DFT results

N-doped amorphous In-Ga-O (one N_O, In:Ga = 1:2), charge state 0, bond lengths N–Ga 1.85 and 1.91 Å, N–In 2.09 Å by r²SCAN (remark: a learned potential made the glass) => Bader charge of that N -1.16 e
substitutional nitrogen impurity (N_O) in amorphous In-Ga-Zn-O of composition In:Ga:Zn = 1:2:1, charge 0, with N bonded to Ga at 1.92 Å, Zn at 1.94 Å, In at 2.31 Å by r²SCAN (remark: a learned potential made the glass) => Bader charge of that N -1.14 e
N on O's site in amorphous In-Ga-Zn oxide (In:Ga:Zn = 1:4:1), charge 0, with N bonded to Zn at 1.97 Å, Ga at 2.00 Å, Zn at 2.02 Å, In at 2.17 Å by r²SCAN (remark: a learned potential made the glass) => Bader charge of that N -1.23 e
N-doped amorphous In-Zn-O (one N_O, In:Zn = 1:1), charge 0, with N bonded to In at 2.10 Å, In at 2.16 Å, In at 2.19 Å, In at 2.40 Å by r²SCAN (remark: a learned potential made the glass) => Bader charge of that N -1.19 e
substitutional nitrogen impurity (N_O) in amorphous In-Ga-Zn-O of composition In:Ga:Zn = 1:1:2, charge 0, with N bonded to Zn at 2.01 Å, In at 2.10 Å, In at 2.15 Å, Zn at 2.22 Å by r²SCAN (remark: a learned potential made the glass) => Bader charge of that N -1.18 e
substitutional nitrogen impurity (N_O) in amorphous In-Ga-Zn-O of composition In:Ga:Zn = 1:3:2, Q = 0, N coordination: 3 × Ga at 1.89, 1.90, 1.91 Å by r²SCAN (remark: a learned potential made the glass) => Bader charge of that N -1.22 e
N on O's site in amorphous InGaZnO4 of low density (5.24 g/cm³), charge 0, with N bonded to Ga at 1.87 Å, Ga at 1.93 Å, Zn at 1.97 Å by r²SCAN (remark: a learned potential made the glass) => Bader charge of that N -1.17 e
N on O's site in amorphous In-Zn oxide (In:Zn = 1:2), charge 0, with N bonded to Zn at 1.93 Å, In at 2.22 Å, In at 2.28 Å, In at 2.38 Å by r²SCAN (remark: a learned potential made the glass) => Bader charge of that N -1.21 e